At the level of a mean-field microkinetic model on rev-vdW-DF2 (worse than guessing on published processes), thermal ALD of Ni on Ni(111) from Ni(EtCp)2, then O2, then NH3 (doses: 10 Pa for 2 s then 100 Pa for 10 s then 100 Pa for 10 s, with 5 s purges) (remark: this model missed its lab check; may miss an oxide, with no Hubbard U; the model has no sink for the precursor's carbon, so any that stays limits growth; saturation is unsure, as dense layers rebuild the surface; self-limited growth) shows a net Ni growth per cycle (200 °C) of 1.9 atoms/nm², a net Ni growth per cycle (300 °C) of 1.9 atoms/nm² and a net Ni growth per cycle (400 °C) of 2.2 atoms/nm². At the level of a mean-field microkinetic model on rev-vdW-DF2 (worse than guessing on published processes), thermal ALD of NiSi on Ni/Si-terminated NiSi(010) (axes b < a < c) from Ni(EtCp)2, then SiH4 (doses: 10 Pa for 2 s then 100 Pa for 10 s, with 5 s purges) (remark: this model missed its lab check; growth from the precursor alone may be false; the model has no sink for the precursor's carbon, so any that stays limits growth; no growth of NiSi; that may be false, as this functional puts deposition too far uphill) shows a net Ni growth per cycle (100 °C) of 0.011 atoms/nm² and a net Si growth per cycle (100 °C) of 0.022 atoms/nm².